Calculated properties

PBEsol + Boltzmann transport predicts that fcc Cu(211) slab with a clean, flat surface (single primitive cell in the surface plane, no lateral supercell) (remark: the same calculation in r2SCAN missed its lab check) has a non-specularity 1 − p of electron scattering (0 if specular) of 0.384, a Δρ·d per surface, thick-film limit, averaged over current directions of 4.58 μΩ cm nm, a (ρ_film − ρ_0)·t/2 for a thick film with two identical surfaces, j ∥ [011̄] of 3.71 μΩ cm nm, a (ρ_film − ρ_0)·t/2 for a thick film with two identical surfaces, j ∥ [11̄1̄] of 5.45 μΩ cm nm, a diffuse scattering fraction 1 - p before relaxation (0 for specular scattering) of 0.399 and a thickness-normalised excess resistivity Δρ·d for one surface of a thick film, 100% diffuse scattering of 11.94 μΩ cm nm. r²SCAN + Boltzmann transport predicts that Al-terminated θ-CuAl2(110) with one surface Al vacancy per cell (cut with its top layer 1.35 Å above the next (Al) layer, termination variant 1, 163 Å² surface cell) (remark: this method missed its lab check on pure metals) has a non-specularity 1 − p of electron scattering (0 if specular) of 0.613, a Δρ·d per surface, thick-film limit, averaged over current directions of 8.03 μΩ cm nm, a (ρ_film − ρ_0)·t/2 for a thick film with two identical surfaces, j ∥ [001] of 6.69 μΩ cm nm, a (ρ_film − ρ_0)·t/2 for a thick film with two identical surfaces, j ∥ [11̄0] of 9.39 μΩ cm nm, a diffuse scattering cross section per defect of 37.0 Å² and an added resistivity × thickness versus the clean surface, scaled to one defect per nm² of 4.85 μΩ cm nm. LAK + Boltzmann transport gives Ti-terminated L10 TiAl(001) with a flat, clean surface (single primitive cell in the surface plane, no lateral supercell) (remark: the same calculation in r2SCAN missed its lab check on pure metals; a lower electronic state was found but not used) a non-specularity 1 − p of electron scattering (0 if specular) of 0.020, a thickness-normalised excess resistivity Δρ·d for one surface of a thick film of 0.26 μΩ cm nm, a diffuse scattering fraction 1 - p before relaxation (0 for specular scattering) of 0.024 and a thickness-normalised excess resistivity Δρ·d for one surface of a thick film, 100% diffuse scattering of 12.91 μΩ cm nm. r²SCAN + Boltzmann transport gives C54 TiSi2(001) roughened by 0.25 monolayer of its own atoms on random lattice sites (mean of 2 samples, 157 Å² surface cell, with a the shortest axis and c the longest) (remark: this method missed its lab check on pure metals; the bare face reconstructs in this cell; a lower electronic state was found but not used) a non-specularity 1 − p of electron scattering (0 if specular) of 0.723, a Δρ·d per surface, thick-film limit, averaged over current directions of 11.88 μΩ cm nm, a (ρ_film − ρ_0)·t/2 for a thick film with two identical surfaces, j ∥ [100] of 12.96 μΩ cm nm and a (ρ_film − ρ_0)·t/2 for a thick film with two identical surfaces, j ∥ [010] of 10.80 μΩ cm nm. PBEsol + Boltzmann transport predicts that fcc Rh(100) under a thin melt-quenched TiN layer (layer of 43 atoms per nm², mean of 2 samples, 116 Å² surface cell) (remark: the same calculation in r2SCAN missed its lab check; a learned potential made the layer; so thin a layer can crystallize, which makes the result depend on the cell) has a non-specularity 1 − p of electron scattering (0 if specular) of 0.749 and a thickness-normalised excess resistivity Δρ·d for one surface of a thick film of 5.02 μΩ cm nm. PBEsol + Boltzmann transport gives Ni-terminated δ-Ni2Si(100) with a flat, clean surface (cleaved so that the top layer lies 0.19 Å above the next layer, (Si), 1×1 cell) (remark: the same calculation in r2SCAN missed its lab check on pure metals) a non-specularity 1 − p of electron scattering (0 if specular) of 0.546, a Δρ·d per surface, thick-film limit, averaged over current directions of 11.99 μΩ cm nm, a (ρ_film − ρ_0)·t/2 for a thick film with two identical surfaces, j ∥ [010] of 10.72 μΩ cm nm, a (ρ_film − ρ_0)·t/2 for a thick film with two identical surfaces, j ∥ [001] of 13.25 μΩ cm nm, a diffuse scattering fraction 1 - p before relaxation (0 for specular scattering) of 0.516 and a thickness-normalised excess resistivity Δρ·d for one surface of a thick film, 100% diffuse scattering of 21.96 μΩ cm nm. PBEsol + Boltzmann transport predicts that IrAl(110) surface (CsCl prototype) with one aluminum adatom per simulation cell (lateral cell area of 101 Å²) (remark: the same calculation in r2SCAN missed its lab check on pure metals; a wider cell would probably scatter more) has a non-specularity 1 − p of electron scattering (0 if specular) of 0.302, a Δρ·d per surface, thick-film limit, averaged over current directions of 12.33 μΩ cm nm, a (ρ_film − ρ_0)·t/2 for a thick film with two identical surfaces, j ∥ [001] of 7.76 μΩ cm nm, a (ρ_film − ρ_0)·t/2 for a thick film with two identical surfaces, j ∥ [11̄0] of 16.75 μΩ cm nm, a diffuse scattering cross section per defect of 7.0 Å² and an added resistivity × thickness versus the clean surface, scaled to one defect per nm² of 2.85 μΩ cm nm. PBEsol + Boltzmann transport predicts that D022 Al3Hf(112) under a thin melt-quenched TiN layer (areal atomic density of layer 45 nm⁻², 2 samples averaged, 116 Å² periodic surface cell) (remark: the same calculation in r2SCAN missed its lab check on pure metals; a learned potential made the layer; so thin a layer can crystallize, which makes the result depend on the cell) has a non-specularity 1 − p of electron scattering (0 if specular) of 0.887, a Δρ·d per surface, thick-film limit, averaged over current directions of 23.45 μΩ cm nm, a (ρ_film − ρ_0)·t/2 for a thick film with two identical surfaces, j ∥ [111̄] of 28.22 μΩ cm nm and a (ρ_film − ρ_0)·t/2 for a thick film with two identical surfaces, j ∥ [11̄0] of 18.66 μΩ cm nm. LAK + Boltzmann transport gives fcc Rh(100) roughened by a half-monolayer strip of its own atoms between two straight steps (steps about 13.4 Å apart, 72 Å² surface cell) (remark: the same calculation in r2SCAN missed its lab check) a non-specularity 1 − p of electron scattering (0 if specular) of 0.647, a Δρ·d per surface, thick-film limit, averaged over current directions of 4.27 μΩ cm nm, a Δρ_∥·t per surface in the large-thickness limit (current parallel to the steps, along [011]) of 3.56 μΩ cm nm and a Δρ·d per surface (thick-film limit, current along [011̄], across the steps) of 5.00 μΩ cm nm. PBEsol + Boltzmann transport predicts that D513 Ni2Al3(11-20) with a flat, clean surface (single primitive cell in the surface plane, no lateral supercell) (remark: the same calculation in r2SCAN missed its lab check on pure metals) has a non-specularity 1 − p of electron scattering (0 if specular) of 0.107, a Δρ·d per surface, thick-film limit, averaged over current directions of 2.98 μΩ cm nm, a (ρ_film − ρ_0)·t/2 for a thick film with two identical surfaces, j ∥ [0001] of 3.27 μΩ cm nm, a (ρ_film − ρ_0)·t/2 for a thick film with two identical surfaces, j ∥ [11̄00] of 2.69 μΩ cm nm, a diffuse scattering fraction 1 - p before relaxation (0 for specular scattering) of 0.119 and a thickness-normalised excess resistivity Δρ·d for one surface of a thick film, 100% diffuse scattering of 27.80 μΩ cm nm. LAK + Boltzmann transport predicts that hcp Ru(112̄0) with an O coverage of 3.8 atoms/nm², randomly deposited and annealed (mean value from 2 model surfaces, 80 Å² per periodic surface cell) (remark: the same calculation in r2SCAN missed its lab check) has a non-specularity 1 − p of electron scattering (0 if specular) of 0.743, a Δρ·d per surface, thick-film limit, averaged over current directions of 5.70 μΩ cm nm, a (ρ_film − ρ_0)·t/2 for a thick film with two identical surfaces, j ∥ [0001] of 3.06 μΩ cm nm and a (ρ_film − ρ_0)·t/2 for a thick film with two identical surfaces, j ∥ [11̄00] of 8.34 μΩ cm nm. r²SCAN + Boltzmann transport predicts that the fcc Al(100) surface with an added Al layer whose lattice sites are randomly filled to a coverage of 0.5 ML (mean value from 2 model surfaces, 128 Å² per periodic surface cell) (remark: this method missed its lab check) has a non-specularity 1 − p of electron scattering (0 if specular) of 0.657 and a thickness-normalised excess resistivity Δρ·d for one surface of a thick film of 7.43 μΩ cm nm. PBEsol + Boltzmann transport gives fcc Al(111) under a monolayer of hexagonal BN (lateral cell area of 111 Å²) (remark: the same calculation in r2SCAN missed its lab check) a non-specularity 1 − p of electron scattering (0 if specular) of 0.489 and a thickness-normalised excess resistivity Δρ·d for one surface of a thick film of 4.37 μΩ cm nm. PBEsol + SOC + Boltzmann transport predicts that I4/mmm Pt2Si(112) with a flat, clean surface (lateral cell area of 137 Å²) (remark: the same calculation in r2SCAN missed its lab check on pure metals) has a non-specularity 1 − p of electron scattering (0 if specular) of 0.813, a Δρ·d per surface, thick-film limit, averaged over current directions of 25.32 μΩ cm nm, a (ρ_film − ρ_0)·t/2 for a thick film with two identical surfaces, j ∥ [111̄] of 21.59 μΩ cm nm, a (ρ_film − ρ_0)·t/2 for a thick film with two identical surfaces, j ∥ [11̄0] of 29.07 μΩ cm nm, a diffuse scattering fraction 1 - p before relaxation (0 for specular scattering) of 0.799 and a thickness-normalised excess resistivity Δρ·d for one surface of a thick film, 100% diffuse scattering of 31.13 μΩ cm nm. r²SCAN + Boltzmann transport gives face-centered cubic Ir(111) coated with a thin melt-quenched SiC film (areal atomic density of layer 45 nm⁻², 2 samples averaged, 102 Å² periodic surface cell) (remark: this method missed its lab check; a learned potential made the layer) a non-specularity 1 − p of electron scattering (0 if specular) of 0.742 and a thickness-normalised excess resistivity Δρ·d for one surface of a thick film of 4.35 μΩ cm nm. LAK + Boltzmann transport gives bcc W(100) under a thin melt-quenched SiC layer (layer of 44 atoms per nm², mean of 2 samples, 161 Å² surface cell) (remark: the same calculation in r2SCAN missed its lab check; a learned potential made the layer; the bare face reconstructs in this cell) a non-specularity 1 − p of electron scattering (0 if specular) of 0.566 and a thickness-normalised excess resistivity Δρ·d for one surface of a thick film of 12.97 μΩ cm nm.